1. GeBi4Te7 (No. 164), neutral Te-site vacancy (V_Te) (site 1 of 4), 36-atom simulation cell: r2SCAN+rVV10 mean outward displacement of first-shell atoms from the defect site -0.190 Å, greatest distance moved by any host atom 0.194 Å
2. NaAuPb (Fmmm): PBEsol lowest zone-center optical phonon frequency (negative if imaginary) 29.24 cm⁻¹
3. ZrTaC2 (P4/mmm), (110) surface, 9.2 Å film: PBE average nearest-neighbor distance 2.215 Å, vertical distance between the film's topmost and bottommost nuclei 6.953 Å, smallest interatomic separation 2.075 Å
4. PtSSe (No. 11), two-dimensional crystal, 3-layer-thick film: PBE+D3(BJ) average nearest-neighbor distance 2.434 Å, thickness t measured between outermost atomic centres 12.36 Å, average layer-to-layer distance 4.866 Å
5. lanthanum hafnium zirconium oxide (La2HfZrO7) (No. 74): MACE-MPA-0 (machine-learned potential) polycrystalline transverse sound velocity 3.508 km/s, θD^el 477.5 K
6. In6Se5S, sheet: PBE0@PBE (remark: doubtful) ionization potential (IP) 6.88 eV
7. tantalum tungsten nitride (TaWN2) (No. 187): PBE E_form -0.59 eV atom⁻¹
8. platinum telluride (Pt2Te3) (No. 12), neutral Te-on-Pt antisite defect (Te_Pt) (next to 3 Pt and 3 Te), 30-atom supercell, Pt-rich conditions: PBE+D3(BJ) defect formation energy 1.83 eV